Task: estimate the rVV10 result for Al2Te5 (Cmc21) (+1% biaxial strain in the (001) plane).
Answer: energy relative to the unstrained cell 1.071 meV/atom and mean in-plane stress, positive in tension 0.496 GPa

Task: estimate the DFT-PBEsol result for ordered MgMnSe0.5Te1.5 (P-4m2) (remark: not the ground state; without LO-TO splitting).
Answer: top optical phonon 291 cm⁻¹

Q: What does r2SCAN+D3(BJ) give for ordered In0.25Al0.75Se (P6_3mc) (P = 3 GPa)?
A: The lowest optical phonon at the zone centre (negative if imaginary) is 18.28 cm⁻¹.

Task: estimate the DFT (LDA) result for Al4SnO8 (C2/m).
Answer: hole mass (harmonic mean over directions) 3.740 m_e

Task: estimate the DFT (LDA) result for ordered Cs1.5Rb0.5PdTe2 (C2) (P = 2 GPa).
Answer: calculated smallest direct gap 0.848 eV

Task: estimate the PET-OMat-S (machine-learned potential) result for Zn3SnS4 (I-42m) (remark: without LO-TO splitting).
Answer: top optical phonon 290 cm⁻¹

Q: What does revTPSS give for KLaS2 (potassium lanthanum sulfide) (R-3m) (-1.5% [1-100] uniaxial strain)?
A: The energy relative to the unstrained cell is 1.388 meV/atom and the uniaxial stress, positive in tension is -0.974 GPa.

Task: estimate the optPBE-vdW result for YCuP (P-6m2).
Answer: volume 17.9 Å³ per atom